r²SCAN predicts that Cu2ZnGeS3Te [Cm] (+3% shear strain between [001] and [010]) (remark: without LO-TO splitting) has a highest Γ-point phonon frequency of 351 cm⁻¹.
HSE06 predicts that Ag2ZnSiO4 [Pc] (-1.5% biaxial strain in the (001) plane) (remark: without LO-TO splitting) has a highest Γ-point phonon frequency of 940 cm⁻¹.
HSE06 predicts that BaSrAgBi [F-43m] (remark: without LO-TO splitting) has a highest Γ-point phonon frequency of 97 cm⁻¹.
MACE-MPA-0 (machine-learned potential) predicts that Ca2HfTaSb4 [P2/m] (remark: without LO-TO splitting) has a highest Γ-point phonon frequency of 199 cm⁻¹.
rVV10 predicts that F [I4/m] (at 0.5 GPa) (remark: without LO-TO splitting) has a highest Γ-point phonon frequency of 921 cm⁻¹.
PBEsol predicts that AlBAsSb [R3m] (remark: without LO-TO splitting) has a highest Γ-point phonon frequency of 538 cm⁻¹.
PET-OMat-S (machine-learned potential) gives Rh2Au3 [I4/mmm] (remark: without LO-TO splitting) a highest Γ-point phonon frequency of 193 cm⁻¹.
PBEsol gives ZnCd5S4Se2 [Cm] (remark: without LO-TO splitting) a highest Γ-point phonon frequency of 294 cm⁻¹.
PBEsol predicts that ZrScRh10 [C2/m] (-0.75% uniaxial strain along [100]) (remark: without LO-TO splitting) has a highest Γ-point phonon frequency of 255 cm⁻¹.
SevenNet-l3i5 (machine-learned potential) gives CsRb5C2O6F2 [Pm] (remark: without LO-TO splitting) a highest Γ-point phonon frequency of 1344 cm⁻¹.
GAM predicts that AgIn3Sb2Te2 [P-4m2] (+3% biaxial strain in the (001) plane) (remark: without LO-TO splitting) has a highest Γ-point phonon frequency of 153 cm⁻¹.
PBEsol gives Sn3C [P-3m1] (remark: without LO-TO splitting) a highest Γ-point phonon frequency of 577 cm⁻¹.
r²SCAN gives AcScTeO6 [P312] (+2% uniaxial strain along [0001], other dimensions held) (remark: without LO-TO splitting) a highest Γ-point phonon frequency of 686 cm⁻¹.
PBEsol gives SrAl4O7 [C2/c] (remark: without LO-TO splitting) a highest Γ-point phonon frequency of 936 cm⁻¹.
LDA predicts that antifluorite Mg2Ge [Fm-3m] (remark: without LO-TO splitting) has a highest Γ-point phonon frequency of 259 cm⁻¹.
PBEsol predicts that AgInRuH6 [P312] (on the lattice of KInRuH6) (remark: doubtful: a control may not isolate what it is meant to, or may not be quite as described; without LO-TO splitting) has a highest Γ-point phonon frequency of 1739 cm⁻¹.
PBEsol gives NaYAs2O7 [C2] (-1% uniaxial strain along [100]) (remark: without LO-TO splitting) a highest Γ-point phonon frequency of 883 cm⁻¹.
PBEsol predicts that Sc2ZrAlN [P4/mmm] (remark: without LO-TO splitting) has a highest Γ-point phonon frequency of 564 cm⁻¹.
r²SCAN+rVV10 gives SnHg4Se4Te [R3m] (remark: without LO-TO splitting) a highest Γ-point phonon frequency of 167 cm⁻¹.
PET-OMAD-S (machine-learned potential) predicts that IrSb [P63/mmc] (remark: without LO-TO splitting) has a highest Γ-point phonon frequency of 182 cm⁻¹.
rVV10 predicts that Bi3SbSe2Te4 [R3m] (-1.5% uniaxial strain along [1-100]) (remark: without LO-TO splitting) has a highest Γ-point phonon frequency of 161 cm⁻¹.
r²SCAN gives Pb4CdSTe4 [R-3m] (at 8 GPa) (remark: without LO-TO splitting) a highest Γ-point phonon frequency of 220 cm⁻¹.
PBEsol predicts that TiVCo2Sb2 [P-4m2] (remark: without LO-TO splitting) has a highest Γ-point phonon frequency of 272 cm⁻¹.
HSE06 gives BaZnGa2Al [I-4m2] (+1% uniaxial strain along [001]) (remark: without LO-TO splitting) a highest Γ-point phonon frequency of 248 cm⁻¹.
LDA predicts that ordered ZnSe0.75Te0.25 [Pmm2] (+5.4% shear strain between [100] and [001]) (remark: without LO-TO splitting) has a highest Γ-point phonon frequency of 253 cm⁻¹.
PBEsol gives Cs2KRbPt2C4 [Cm] (-2% biaxial strain in the (010) plane) (remark: without LO-TO splitting) a highest Γ-point phonon frequency of 1881 cm⁻¹.
r²SCAN+D3(BJ)-ATM predicts that KLuO2 [P63/mmc] (remark: without LO-TO splitting) has a highest Γ-point phonon frequency of 516 cm⁻¹.
r²SCAN+D3(BJ)-ATM gives Na2ZrF6 [P-62m] (remark: without LO-TO splitting) a highest Γ-point phonon frequency of 514 cm⁻¹.
PET-OMAD-S (machine-learned potential) predicts that ordered Cu3In0.5Al0.5 [P-6m2] (remark: without LO-TO splitting) has a highest Γ-point phonon frequency of 261 cm⁻¹.
r²SCAN+D3(BJ)-ATM gives In3GaAl2N6 [P3m1] (remark: without LO-TO splitting) a highest Γ-point phonon frequency of 811 cm⁻¹.
GFN1-xTB (tight binding) gives ordered Si0.5Sn0.25Ge0.25 [Cc] (+2% uniaxial strain along [001], other dimensions held) (remark: without LO-TO splitting) a highest Γ-point phonon frequency of 453 cm⁻¹.
PBEsol+D4 gives In2Al2PAs3 [P-4m2] (+2% biaxial strain in the (110) plane, other dimensions held) (remark: without LO-TO splitting) a highest Γ-point phonon frequency of 360 cm⁻¹.